Relaxed structures from a DFT study of interstitial C near the interface of nitrided SiO2 on the polar faces of 4H-SiC

They can include metastable forms and reference structures, such as a clean host or a free molecule. Learned potentials proposed many of the starting structures, and made any amorphous part.

A periodic cell (C84H3N13O62Si122, charge +2), relaxed in r2SCAN:
284
Lattice="11.0972 0 0 -0.4268 11.089 0 -0.4669 -0.38 26.8402" pbc="T T T"
C 7.992 0.68 0.564
C 2.031 2.057 0.698
C 3.283 7.298 0.728
C 0.198 7.941 0.682
C 10.122 2.933 0.794
C 6.326 6.521 0.807
N 5.006 1.374 0.919
C 1.21 5.058 0.856
N 8.372 8.779 0.891
N 5.404 9.559 0.876
N 2.447 10.244 0.936
N 10.545 10.967 0.895
N 7.093 3.607 0.968
N 4.194 4.284 0.977
N 9.246 5.822 0.995
Si 9.733 1.126 1.328
Si 5.022 7.859 1.326
Si 10.042 9.286 1.304
Si 7.102 9.993 1.28
Si 1.578 0.32 1.367
Si 6.679 1.9 1.358
Si 3.762 2.587 1.371
Si 0.762 3.331 1.424
Si 8.772 4.135 1.439
Si 2.941 5.513 1.435
Si 8.048 7.074 1.424
Si 1.987 8.552 1.352
Si 4.138 10.755 1.372
Si 5.84 4.771 1.463
Si -0.163 6.247 1.472
C 9.684 1.133 3.221
C 6.71 1.855 3.245
C 4.989 7.776 3.224
C 1.985 8.501 3.24
C 10.124 9.239 3.213
C 7.128 10.025 3.197
C 1.578 0.381 3.251
C 3.711 2.591 3.261
C 0.745 3.334 3.288
C 8.831 4.089 3.301
C 5.854 4.826 3.317
C 2.88 5.566 3.297
C -0.121 6.289 3.317
C 7.98 7.056 3.29
C 4.14 10.734 3.255
Si 6.275 0.14 3.887
Si 3.286 0.871 3.898
Si 0.301 1.607 3.891
Si 8.407 2.354 3.896
Si 5.425 3.087 3.909
Si 2.452 3.83 3.917
Si 10.547 4.563 3.926
Si 7.557 5.328 3.934
Si 4.58 6.062 3.919
Si 1.588 6.789 3.916
Si 9.69 7.54 3.915
Si 6.699 8.297 3.878
Si 3.705 9.01 3.88
Si 0.718 9.743 3.883
Si 8.837 10.486 3.856
C 6.277 0.141 5.786
C 3.29 0.877 5.791
C 0.301 1.613 5.78
C 8.413 2.355 5.787
C 5.433 3.096 5.794
C 2.448 3.839 5.798
C 10.55 4.574 5.804
C 7.559 5.328 5.811
C 4.579 6.066 5.802
C 1.588 6.795 5.804
C 9.689 7.541 5.799
C 6.696 8.285 5.781
C 3.709 9.009 5.783
C 0.725 9.742 5.779
C 8.837 10.483 5.76
Si 1.581 0.376 6.402
Si 9.692 1.115 6.397
Si 6.709 1.863 6.419
Si 3.727 2.605 6.414
Si 0.737 3.341 6.41
Si 8.835 4.089 6.412
Si 5.853 4.828 6.427
Si 2.875 5.567 6.421
Si -0.127 6.309 6.416
Si 7.981 7.054 6.426
Si 4.994 7.788 6.425
Si 2.006 8.518 6.427
Si 10.118 9.262 6.418
Si 7.13 10.002 6.412
Si 4.142 10.735 6.416
C 1.585 0.373 8.284
C 9.693 1.112 8.278
C 6.71 1.87 8.309
C 3.734 2.613 8.293
C 0.738 3.347 8.293
C 8.832 4.099 8.286
C 5.851 4.83 8.317
C 2.879 5.571 8.302
C -0.131 6.318 8.295
C 7.984 7.053 8.321
C 4.995 7.785 8.319
C 2.006 8.52 8.328
C 10.12 9.266 8.315
C 7.131 10.001 8.307
C 4.142 10.736 8.313
Si -0.115 -0.1 8.938
Si 7.99 0.636 8.934
Si 5 1.377 8.934
Si 2.035 2.089 8.886
Si 10.097 2.846 8.868
Si 7.134 3.602 8.936
Si 1.164 5.106 8.895
Si 9.272 5.816 8.939
Si 8.414 8.779 8.948
Si 5.424 9.505 8.947
Si 4.147 4.337 8.951
Si 6.277 6.556 8.951
Si 3.29 7.29 8.959
Si 0.294 8.031 8.958
Si 2.433 10.246 8.954
C 2.044 2.082 10.748
C 10.091 2.847 10.72
C 7.993 0.643 10.835
C 4.996 1.382 10.83
C 7.144 3.61 10.834
C 1.166 5.122 10.762
C 9.278 5.818 10.85
C -0.107 -0.092 10.851
C 4.152 4.343 10.867
C 6.284 6.559 10.855
C 3.284 7.287 10.872
C 0.284 8.031 10.878
C 8.416 8.788 10.852
C 5.419 9.5 10.852
C 2.429 10.245 10.87
Si 0.735 3.348 11.154
Si 9.714 1.154 11.434
Si 6.704 1.883 11.432
Si 8.872 4.079 11.432
Si 1.592 0.409 11.496
Si 3.703 2.611 11.454
Si 5.876 4.835 11.483
Si 2.847 5.556 11.488
Si -0.115 6.293 11.504
Si 7.997 7.059 11.461
Si 4.992 7.769 11.492
Si 1.991 8.515 11.49
Si 10.116 9.286 11.492
Si 7.123 10.013 11.462
Si 4.147 10.746 11.456
C 0.742 3.345 12.881
C 9.731 1.185 13.336
C 6.69 1.896 13.306
C 8.916 4.07 13.348
C 8.005 7.071 13.347
C 3.685 2.62 13.365
C 5.921 4.846 13.416
C 2.829 5.524 13.434
C 4.975 7.746 13.421
C 1.976 8.519 13.389
C 10.104 9.314 13.425
C 7.115 10.024 13.361
C 4.147 10.74 13.351
C 1.592 0.435 13.493
C -0.115 6.276 13.495
Si 0.362 1.854 13.902
Si 8.414 2.384 13.896
Si 2.219 3.751 13.891
Si -0.364 4.395 13.904
Si 3.702 9.019 13.918
Si 6.263 0.178 13.952
Si 3.332 0.9 14.005
Si 5.417 3.129 13.955
Si 7.694 5.337 13.955
Si 4.557 5.989 14.033
Si 9.676 7.586 14.017
Si 6.7 8.281 13.991
Si 8.808 10.575 13.955
Si 1.596 6.774 14.087
Si 0.707 9.777 14.062
C 0.74 3.309 15.205
O 8.391 2.252 15.539
H 6.707 8.274 15.476
O 3.627 0.953 15.646
O 8.096 5.423 15.575
O 3.527 9.039 15.552
O 8.569 10.777 15.602
N 6.316 0.437 15.719
N 5.325 3.087 15.714
O 4.527 5.717 15.683
N 9.529 7.739 15.783
N 0.717 9.494 15.828
N 1.721 6.909 15.895
Si 7.945 0.821 16.167
Si 5.041 1.468 16.289
H 0.723 3.28 16.294
Si 2.16 8.588 16.273
Si 9.106 6.238 16.523
Si 4.98 4.482 16.631
Si -0.6 8.809 16.732
O 10.536 5.461 16.845
Si 0.747 6.372 17.19
O 6.221 5.034 17.512
O 8.027 1.038 17.747
O 3.924 4.034 17.823
O 0.127 7.765 17.793
O 2.572 8.752 17.82
O 4.883 1.579 17.923
O 9.739 9.687 17.891
O 8.388 6.413 17.984
Si 6.861 6.123 18.458
O 6.097 7.538 18.519
O 0.592 0.548 18.676
Si 4.042 2.709 18.747
O 1.414 5.843 18.656
O 2.553 2.206 19.101
O 6.53 10.133 19.073
Si 7.841 0.375 19.174
Si 10.191 10.535 19.181
Si 2.809 9.165 19.325
Si 1.86 0.871 19.623
Si 5.867 8.749 19.555
O 2.444 10.691 19.618
O 9.304 0.13 19.797
O 4.309 8.961 19.79
O 6.857 5.473 19.959
Si 1.325 6.634 20.039
C 9.553 6.295 20.135
O 10.466 6.979 20.119
O 7.248 1.497 20.185
O 4.731 2.981 20.202
O 1.952 8.063 20.211
O -0.242 9.82 20.521
O 8.795 3.644 20.793
O 6.467 8.318 20.988
Si 7.702 4.817 21.121
O 1.339 0.979 21.166
Si 7.939 2.357 21.334
O 1.22 5.822 21.39
Si 5.114 2.784 21.739
O 6.685 3.511 21.796
Si 0.282 10.705 21.817
O 7.863 10.15 22.141
O 5.575 1.329 22.233
O 8.193 5.821 22.253
Si 6.669 9.099 22.384
O 8.585 1.606 22.563
O 4.02 3.354 22.735
O 1.385 9.946 22.718
O 10.622 -0.003 22.825
O 5.371 9.904 22.9
Si 1.225 5.852 23.047
Si 9.059 0.117 23.081
O 7.111 8.003 23.444
Si 5.359 0.266 23.46
O 1.76 4.407 23.475
O 2.24 6.999 23.504
Si 7.533 6.473 23.596
O 3.79 0.281 23.73
O -0.224 6.129 23.674
O 6.232 5.532 23.764
Si 3.101 3.716 24.039
Si 2.116 10.418 24.099
O 8.65 -0.158 24.62
O 4.546 7.317 24.653
O 6.201 0.718 24.763
O 8.558 6.487 24.8
Si 2.968 7.593 24.823
O 4.008 4.723 24.897
Si 5.156 5.843 24.928
O 2.683 9.154 24.892
O 2.603 2.52 24.972
O 1.555 0.146 25.057
Si 10.061 6.022 25.105
O -0.065 2.128 25.192
O 8.297 2.256 25.305
O 9.941 4.428 25.409
Si 7.641 0.759 25.549
Si 1.414 1.64 25.672
Si 9.723 2.869 25.822
O 2.491 6.794 26.141
O -0.338 7.126 26.094
O 6.057 5.885 26.241
H 0.786 4.688 26.605

A periodic cell (C84H3N13O62Si122), relaxed in r2SCAN:
284
Lattice="11.0972 0 0 -0.4268 11.089 0 -0.4669 -0.38 26.8402" pbc="T T T"
C 7.995 0.718 0.559
C 3.298 7.294 0.703
C 0.22 7.959 0.693
C 2.039 2.084 0.756
C 10.144 2.952 0.814
C 6.351 6.522 0.76
N 5.011 1.385 0.934
C 1.225 5.068 0.876
N 8.384 8.794 0.89
N 5.414 9.573 0.871
N 10.553 10.982 0.904
N 7.104 3.614 0.976
N 4.203 4.292 0.982
N 9.259 5.831 1.01
N 2.458 10.258 0.957
Si 9.74 1.146 1.317
Si 5.037 7.859 1.285
Si 2.003 8.558 1.338
Si 10.055 9.298 1.298
Si 7.112 10.015 1.256
Si 1.586 0.335 1.37
Si 6.687 1.91 1.361
Si 3.77 2.599 1.383
Si 0.774 3.347 1.45
Si 8.786 4.143 1.437
Si 5.851 4.783 1.44
Si 2.954 5.521 1.435
Si 8.058 7.083 1.406
Si 4.147 10.764 1.369
Si -0.149 6.258 1.47
C 9.691 1.136 3.219
C 6.716 1.859 3.249
C 5.001 7.775 3.2
C 2 8.498 3.233
C 10.132 9.241 3.211
C 7.135 10.031 3.186
C 1.584 0.38 3.257
C 3.723 2.595 3.273
C 0.752 3.339 3.309
C 8.837 4.091 3.303
C 5.863 4.83 3.305
C 2.889 5.565 3.301
C -0.113 6.29 3.32
C 7.986 7.059 3.28
C 4.149 10.735 3.254
Si 8.843 10.488 3.846
Si 6.283 0.141 3.88
Si 3.294 0.87 3.896
Si 0.306 1.606 3.89
Si 8.413 2.354 3.891
Si 5.434 3.091 3.906
Si 2.461 3.831 3.921
Si 10.551 4.564 3.927
Si 7.562 5.33 3.922
Si 4.59 6.064 3.907
Si 1.597 6.787 3.91
Si 9.695 7.54 3.905
Si 6.705 8.299 3.859
Si 3.717 9.006 3.865
Si 0.728 9.739 3.875
C 6.279 0.133 5.78
C 3.294 0.868 5.789
C 0.303 1.601 5.779
C 8.415 2.345 5.782
C 5.436 3.089 5.791
C 2.452 3.83 5.801
C 10.55 4.564 5.803
C 7.559 5.319 5.801
C 4.584 6.059 5.793
C 1.591 6.785 5.798
C 9.69 7.531 5.79
C 6.697 8.277 5.768
C 3.714 8.999 5.772
C 0.73 9.73 5.771
C 8.838 10.474 5.751
Si 1.584 0.363 6.395
Si 9.691 1.103 6.389
Si 6.71 1.853 6.414
Si 3.731 2.594 6.41
Si 0.739 3.329 6.404
Si 8.834 4.078 6.402
Si 5.854 4.818 6.419
Si 2.88 5.558 6.413
Si -0.125 6.298 6.406
Si 7.98 7.044 6.412
Si 4.996 7.779 6.414
Si 2.011 8.507 6.418
Si 10.119 9.252 6.405
Si 7.13 9.992 6.401
Si 4.144 10.723 6.41
C 1.584 0.353 8.274
C 9.688 1.092 8.266
C 6.705 1.851 8.302
C 3.733 2.592 8.288
C 0.737 3.325 8.282
C 8.826 4.077 8.273
C 5.846 4.81 8.307
C 2.879 5.553 8.291
C -0.132 6.297 8.281
C 7.978 7.032 8.305
C 4.99 7.768 8.305
C 2.006 8.501 8.316
C 10.117 9.248 8.297
C 7.124 9.983 8.295
C 4.139 10.716 8.307
Si -0.118 -0.118 8.924
Si 7.984 0.617 8.927
Si 4.996 1.354 8.936
Si 2.035 2.066 8.88
Si 10.094 2.825 8.855
Si 7.128 3.58 8.93
Si 4.141 4.316 8.945
Si 1.166 5.082 8.88
Si 9.267 5.792 8.921
Si 6.266 6.534 8.937
Si 0.292 8.01 8.94
Si 8.408 8.759 8.928
Si 5.418 9.483 8.942
Si 2.429 10.224 8.949
Si 3.287 7.268 8.954
C 2.043 2.05 10.74
C 10.086 2.818 10.701
C 1.168 5.085 10.739
C -0.114 -0.115 10.826
C 7.983 0.616 10.824
C 4.988 1.35 10.832
C 7.132 3.58 10.824
C 9.27 5.782 10.819
C 6.259 6.526 10.831
C 0.276 8 10.846
C 8.404 8.758 10.819
C 5.407 9.467 10.844
C 4.138 4.312 10.856
C 3.273 7.256 10.865
C 2.42 10.213 10.861
Si 0.732 3.315 11.14
Si 9.706 1.128 11.422
Si 6.695 1.855 11.44
Si 8.864 4.042 11.419
Si 7.976 7.021 11.413
Si 7.113 9.98 11.447
Si 1.585 0.378 11.49
Si 3.699 2.582 11.462
Si 5.854 4.802 11.475
Si 2.838 5.526 11.495
Si -0.115 6.253 11.464
Si 4.977 7.736 11.501
Si 1.977 8.481 11.484
Si 10.108 9.26 11.452
Si 4.136 10.71 11.461
C 0.737 3.303 12.864
C 9.722 1.15 13.316
C 6.679 1.861 13.311
C 8.901 4.018 13.328
C 7.976 7.013 13.27
C 7.102 9.983 13.334
C 3.68 2.59 13.373
C 5.888 4.804 13.39
C 2.814 5.49 13.445
C -0.115 6.219 13.405
C 4.955 7.706 13.437
C 1.953 8.475 13.372
C 10.09 9.275 13.355
C 4.132 10.695 13.352
C 1.582 0.398 13.478
Si 6.253 0.136 13.95
Si 0.351 1.817 13.887
Si 8.404 2.333 13.919
Si 2.205 3.716 13.892
Si -0.376 4.356 13.876
Si 7.65 5.283 13.893
Si 9.668 7.513 13.872
Si 3.665 8.976 13.944
Si 8.797 10.534 13.914
Si 3.326 0.866 14.004
Si 5.414 3.101 13.998
Si 6.7 8.234 13.969
Si 0.683 9.734 14.037
Si 4.543 5.938 14.071
Si 1.56 6.734 14.097
C 0.721 3.274 15.185
O 7.955 5.328 15.508
H 6.747 8.223 15.45
O 8.574 10.743 15.545
O 3.633 0.94 15.629
O 8.388 2.173 15.563
N 9.519 7.603 15.564
O 3.425 8.992 15.566
N 6.308 0.383 15.698
O 4.537 5.642 15.711
N 5.37 3.072 15.761
N 0.632 9.453 15.79
N 1.613 6.861 15.893
Si 7.934 0.732 16.197
Si 5.053 1.43 16.299
H 0.699 3.255 16.273
Si 2.065 8.523 16.32
Si 9.011 6.18 16.381
Si 10.356 8.703 16.552
O 10.422 5.398 16.714
Si 4.984 4.454 16.754
Si 0.594 6.319 17.204
O 9.012 9.209 17.451
O 8.276 6.571 17.723
O -0.058 7.761 17.707
O 7.976 0.804 17.778
O 3.858 3.862 17.816
O 6.074 5.135 17.756
O 4.882 1.466 17.913
O 2.469 8.65 17.855
Si 6.91 6.299 18.518
O 1.173 5.754 18.626
O 6.075 7.675 18.644
Si 3.919 2.511 18.734
C 8.877 9.116 18.74
O 0.474 0.022 18.824
O 2.442 1.848 18.899
Si 7.722 0.449 19.33
Si 2.579 8.86 19.443
O 6.167 10.359 19.429
Si 1.777 0.579 19.631
Si 5.698 8.813 19.737
Si 10.011 10.251 19.651
O 2.358 10.422 19.779
O 9.211 0.187 19.92
O 4.095 8.628 19.915
O 7.449 5.799 19.951
O 7.343 1.823 20.097
Si 0.705 6.421 20.067
O 1.466 7.878 20.127
O 4.499 2.753 20.214
O 10.165 6.241 20.15
Si 8.816 5.547 20.778
O 8.921 3.917 20.926
O -0.458 9.748 21.055
O 1.306 0.919 21.163
O 6.314 8.428 21.178
Si 7.854 2.756 21.336
O 1.227 5.68 21.414
Si 5.068 2.639 21.72
O 6.468 3.451 21.845
Si 0.65 -0.273 22.069
O 5.43 1.12 22.169
O 8.586 6.193 22.231
O 7.792 10.361 22.166
O 8.507 1.844 22.514
Si 6.702 9.221 22.516
O 3.929 3.141 22.74
O 1.325 10.045 22.947
O 10.583 0.328 22.99
Si 8.981 0.389 23.049
Si 1.305 5.826 23.019
O 5.427 9.898 23.241
Si 7.745 6.625 23.517
O 2.345 6.982 23.462
O 7.338 8.172 23.527
Si 5.339 0.298 23.557
O 1.833 4.427 23.603
O 6.425 5.699 23.672
O -0.099 6.167 23.73
O 3.803 0.26 23.982
Si 3.185 3.688 24.052
Si 2.127 10.407 24.298
O 8.58 0.016 24.591
O 4.615 7.318 24.687
O 6.159 0.962 24.803
O 4.229 4.682 24.781
Si 5.323 5.864 24.829
O 8.645 6.523 24.837
Si 3.023 7.536 24.812
O 2.648 9.075 25.015
O 2.662 2.565 25.092
Si 10.145 6.067 25.102
O -0.02 2.174 25.242
O 1.581 0.152 25.264
O 8.308 2.391 25.36
Si 7.609 0.905 25.541
O 10.027 4.483 25.469
Si 1.452 1.692 25.736
Si 9.767 2.931 25.84
O 2.553 6.69 26.125
O -0.266 7.162 26.122
O 6.147 5.868 26.212
H 0.804 4.686 26.626

A periodic cell (C84H3N13O62Si122, charge +1, net moment 1 μB), relaxed in r2SCAN:
284
Lattice="11.0972 0 0 -0.4268 11.089 0 -0.4669 -0.38 26.8402" pbc="T T T"
C 8.008 0.68 0.564
C 2.047 2.06 0.699
C 3.295 7.298 0.721
C 0.21 7.942 0.687
C 10.138 2.93 0.798
C 6.34 6.519 0.798
N 5.02 1.374 0.921
C 1.225 5.058 0.859
N 8.386 8.779 0.893
N 5.418 9.561 0.876
N 2.461 10.244 0.94
N 10.558 10.967 0.898
N 7.108 3.606 0.969
N 4.207 4.284 0.979
N 9.259 5.821 1.002
Si 9.747 1.126 1.327
Si 5.034 7.858 1.316
Si 2 8.551 1.348
Si 10.056 9.285 1.305
Si 7.116 9.995 1.276
Si 1.592 0.322 1.363
Si 6.695 1.899 1.355
Si 3.775 2.587 1.369
Si 0.777 3.331 1.423
Si 8.787 4.133 1.437
Si 2.955 5.514 1.432
Si 8.06 7.073 1.419
Si 4.151 10.755 1.369
Si 5.854 4.772 1.458
Si -0.149 6.247 1.472
C 1.59 0.381 3.249
C 9.696 1.132 3.221
C 6.723 1.854 3.244
C 5.001 7.775 3.218
C 1.998 8.5 3.239
C 10.136 9.239 3.215
C 7.14 10.025 3.196
C 3.724 2.59 3.261
C 0.758 3.334 3.288
C 8.843 4.087 3.3
C 5.867 4.825 3.315
C 2.892 5.565 3.297
C -0.109 6.288 3.319
C 7.991 7.055 3.288
C 4.152 10.733 3.253
Si 6.287 0.139 3.884
Si 3.298 0.87 3.896
Si 0.313 1.606 3.889
Si 8.419 2.353 3.895
Si 5.438 3.086 3.906
Si 2.465 3.83 3.916
Si 10.559 4.561 3.925
Si 7.569 5.327 3.931
Si 4.592 6.062 3.916
Si 1.6 6.788 3.915
Si 9.701 7.539 3.913
Si 6.71 8.296 3.875
Si 3.717 9.009 3.876
Si 0.73 9.742 3.881
Si 8.848 10.485 3.855
C 6.287 0.139 5.784
C 3.3 0.876 5.789
C 0.312 1.611 5.779
C 8.423 2.353 5.786
C 5.443 3.094 5.792
C 2.458 3.837 5.797
C 10.56 4.572 5.803
C 7.569 5.326 5.809
C 4.59 6.065 5.8
C 1.598 6.793 5.802
C 9.699 7.539 5.798
C 6.706 8.283 5.778
C 3.72 9.007 5.78
C 0.736 9.74 5.777
C 8.847 10.482 5.759
Si 1.592 0.374 6.401
Si 9.701 1.113 6.396
Si 6.718 1.862 6.418
Si 3.738 2.603 6.413
Si 0.747 3.339 6.41
Si 8.845 4.087 6.41
Si 5.862 4.826 6.426
Si 2.885 5.566 6.42
Si -0.117 6.307 6.415
Si 7.99 7.052 6.424
Si 5.004 7.786 6.423
Si 2.016 8.517 6.426
Si 10.128 9.261 6.416
Si 7.139 10.001 6.41
Si 4.151 10.733 6.415
C 1.594 0.371 8.281
C 9.702 1.109 8.275
C 6.718 1.868 8.306
C 3.743 2.611 8.291
C 0.747 3.345 8.29
C 8.84 4.096 8.283
C 5.859 4.828 8.314
C 2.888 5.569 8.3
C -0.122 6.315 8.292
C 7.992 7.05 8.317
C 5.003 7.783 8.315
C 2.015 8.517 8.325
C 10.129 9.264 8.311
C 7.138 9.999 8.303
C 4.15 10.733 8.31
Si -0.106 -0.101 8.937
Si 7.998 0.634 8.933
Si 5.008 1.374 8.935
Si 2.043 2.086 8.886
Si 10.106 2.844 8.867
Si 7.142 3.599 8.935
Si 1.173 5.104 8.896
Si 9.28 5.814 8.938
Si 6.284 6.553 8.949
Si 8.422 8.777 8.945
Si 5.431 9.503 8.947
Si 4.155 4.335 8.951
Si 3.298 7.287 8.96
Si 0.302 8.028 8.957
Si 2.441 10.243 8.954
C 2.051 2.079 10.746
C 10.099 2.844 10.716
C -0.1 -0.094 10.845
C 8 0.64 10.831
C 5.003 1.378 10.829
C 7.151 3.607 10.83
C 1.174 5.119 10.76
C 9.285 5.814 10.845
C 6.288 6.555 10.848
C 8.422 8.786 10.842
C 5.425 9.496 10.848
C 4.157 4.34 10.864
C 3.29 7.282 10.869
C 0.29 8.028 10.871
C 2.435 10.241 10.866
Si 0.742 3.345 11.155
Si 9.721 1.152 11.434
Si 6.711 1.88 11.434
Si 8.879 4.075 11.433
Si 1.599 0.405 11.498
Si 3.711 2.608 11.456
Si 5.881 4.832 11.482
Si 2.853 5.553 11.495
Si -0.109 6.29 11.507
Si 8.002 7.057 11.454
Si 4.997 7.765 11.493
Si 1.996 8.51 11.492
Si 10.123 9.284 11.486
Si 7.129 10.009 11.459
Si 4.152 10.741 11.458
C 0.747 3.342 12.88
C 9.737 1.182 13.332
C 6.696 1.892 13.303
C 8.921 4.064 13.346
C 8.007 7.069 13.329
C 4.151 10.734 13.349
C 3.692 2.617 13.364
C 5.923 4.842 13.405
C 2.834 5.521 13.439
C 4.978 7.741 13.418
C 1.978 8.511 13.381
C 10.109 9.313 13.407
C 7.119 10.021 13.352
C 1.598 0.43 13.488
C -0.112 6.272 13.486
Si 0.369 1.85 13.9
Si 8.419 2.378 13.902
Si 2.224 3.747 13.894
Si -0.357 4.393 13.909
Si 7.693 5.336 13.942
Si 3.699 9.012 13.922
Si 8.813 10.569 13.947
Si 6.267 0.174 13.951
Si 3.339 0.896 14.006
Si 5.425 3.128 13.961
Si 4.565 5.983 14.041
Si 9.676 7.588 14.008
Si 6.705 8.277 13.985
Si 1.595 6.769 14.105
Si 0.711 9.768 14.061
C 0.747 3.299 15.202
O 8.399 2.235 15.543
H 6.711 8.271 15.468
O 3.513 9.027 15.549
O 3.638 0.958 15.642
O 8.069 5.429 15.552
O 8.572 10.765 15.589
N 6.32 0.431 15.71
N 5.345 3.089 15.714
O 4.56 5.712 15.687
N 9.503 7.76 15.751
N 0.709 9.484 15.812
N 1.709 6.899 15.897
Si 7.949 0.802 16.171
Si 5.053 1.47 16.292
H 0.73 3.272 16.29
Si 2.146 8.571 16.284
Si 9.096 6.247 16.493
Si 5.005 4.482 16.654
O 10.524 5.46 16.737
Si -0.618 8.811 16.721
Si 0.723 6.345 17.21
O 6.226 5.021 17.564
O 8.017 0.986 17.751
O 3.927 4.012 17.811
O 0.074 7.751 17.767
O 2.538 8.757 17.817
O 4.907 1.576 17.921
O 8.392 6.431 17.929
O 9.758 9.726 17.868
Si 6.913 6.129 18.475
O 6.093 7.512 18.555
O 0.573 0.585 18.708
O 1.327 5.838 18.657
Si 4.054 2.699 18.751
O 2.58 2.173 19.105
O 6.484 10.107 19.105
Si 7.823 0.328 19.184
Si 10.194 10.535 19.192
Si 2.731 9.09 19.358
Si 1.868 0.852 19.641
Si 5.813 8.718 19.584
O 2.414 10.649 19.624
O 9.285 0.088 19.806
O 4.253 8.914 19.784
O 7.007 5.485 19.97
Si 0.949 6.68 20.027
C 10.151 6.827 20.121
O 7.25 1.476 20.181
O 4.758 2.976 20.199
O 1.859 8.013 20.192
O 9.337 7.644 20.354
O -0.206 9.864 20.528
O 8.849 3.597 20.793
O 6.379 8.304 21.032
Si 7.786 4.784 21.139
O 1.381 0.996 21.198
Si 7.966 2.329 21.319
O 1.16 5.82 21.387
Si 5.143 2.779 21.735
O 6.722 3.49 21.788
Si 0.308 10.718 21.827
O 7.873 10.126 22.139
O 5.58 1.315 22.237
O 8.278 5.759 22.283
Si 6.68 9.078 22.4
O 8.585 1.577 22.563
O 4.054 3.351 22.738
O 1.401 9.951 22.738
O 10.639 -0.006 22.838
Si 1.224 5.85 22.998
O 5.412 9.899 22.974
Si 9.071 0.092 23.072
O 7.163 7.98 23.442
Si 5.378 0.269 23.478
O 1.777 4.411 23.47
O 2.255 6.982 23.5
Si 7.585 6.449 23.582
O -0.195 6.132 23.707
O 3.813 0.271 23.766
O 6.262 5.531 23.756
Si 3.116 3.728 24.023
Si 2.135 10.407 24.114
O 8.654 -0.167 24.618
O 4.561 7.316 24.666
O 6.211 0.753 24.781
O 8.572 6.466 24.825
Si 2.974 7.573 24.81
O 4.034 4.722 24.892
Si 5.182 5.843 24.912
O 2.685 9.136 24.91
O 2.624 2.53 24.971
O 1.582 0.143 25.081
Si 10.084 6.021 25.108
O -0.044 2.123 25.198
O 8.322 2.256 25.309
O 9.968 4.428 25.436
Si 7.659 0.763 25.541
Si 1.441 1.646 25.666
Si 9.747 2.868 25.822
O 2.5 6.781 26.142
O -0.328 7.129 26.11
O 6.075 5.874 26.238
H 0.801 4.69 26.609
